Calculations on cubic Co7Nb (Fm-3m) with r2SCAN yield a density of states at the Fermi level of 0.73 per eV per atom.

With r2SCAN, we obtain for tetragonal Ga2AgNiLa (P4/nmm) a density of states at the Fermi level of 0.62 per eV per atom.

Calculations on ErCo6Ge6 (P6/mmm) with r2SCAN yield a density of states at the Fermi level of 0.23 per eV per atom.

With r2SCAN, we obtain for orthorhombic PtYb2Ge6 (Amm2) a density of states at the Fermi level of 0.62 per eV per atom.

With r2SCAN, we obtain for monoclinic Rh2Eu5 (C2/c) a density of states at the Fermi level of 0.87 per eV per atom.

With r2SCAN, we obtain for LaY7Sc2 (Immm) a density of states at the Fermi level of 1.25 per eV per atom.

Calculations on orthorhombic Ga6Mg6Ca (Immm) with r2SCAN yield a density of states at the Fermi level of 0.29 per eV per atom.

Calculations on tetragonal Gd2Ba3O7 (I4/mmm) with r2SCAN yield a density of states at the Fermi level of 0.12 per eV per atom.

With r2SCAN, we obtain for monoclinic ZrHfSc2N4 (P2/m) a density of states at the Fermi level of 0.23 per eV per atom.

With r2SCAN+rVV10, we obtain for monoclinic BiPd6Ba2Sb (C2/m) a density of states at the Fermi level of 0.43 per eV per atom.

Calculations on tetragonal Rh5ZrSc2Si2 (P4/mbm) with r2SCAN yield a density of states at the Fermi level of 0.33 per eV per atom.

Calculations on orthorhombic RuHf3N (Cmcm) with r2SCAN yield a density of states at the Fermi level of 0.81 per eV per atom.

With r2SCAN, we obtain for hexagonal InHfH (P-6m2) a density of states at the Fermi level of 0.26 per eV per atom.

Calculations on Ti2Nb (P21/m) with r2SCAN yield a density of states at the Fermi level of 1.17 per eV per atom.

With r2SCAN, we obtain for orthorhombic GaAg (Pnma) a density of states at the Fermi level of 0.23 per eV per atom.

Calculations on monoclinic Ni4MoV (C2/m) with r2SCAN yield a density of states at the Fermi level of 0.70 per eV per atom.